DFT results

At the r²SCAN with semicore states level, an O atom (bonded to 4 Zn at 1.94 to 2.05 Å) in InGaZnO4 (amorphous, low density, 4.75 g/cm³) (defect-free, quenched sample 4) (remark: such values missed their lab check; a learned potential made the glass) shows a quadrupole coupling C_Q of ¹⁷O of -2.43 MHz.
At the r²SCAN level, Sn_Si-Mg_Si in quartz (silica) (P3_221) (net spin 1 μB at charge +1 and 0 μB at charge 0) (remark: it has rearranged away from the named sites; the same atoms are lower as another defect; from an extrapolated curve; such values missed their lab check) shows a relaxation energy (charge +1, from the geometry of charge 0) of 1.13 eV and a Huang Rhys factor (charge +1, from the geometry of charge 0) of 34.
At the transition-state theory on HSE06-D3(BJ)//r²SCAN+rVV10 level, H2O adsorbed on a full inhibitor layer of butanethiol (bound by BuSH + OH* → C4H9S* + H2O; 3.3 per nm²) on amorphous HfO2 surface bearing 6.7 OH groups per nm² (1.19 nm² cell, gas at 10 Pa) (remark: r2SCAN+rVV10 missed its lab check on layers' densities and losses; one patch of a glass that a learned potential made) shows a log10 of the equilibrium fractional coverage by the intact molecule, ignoring reactions (250 °C) of -7.2.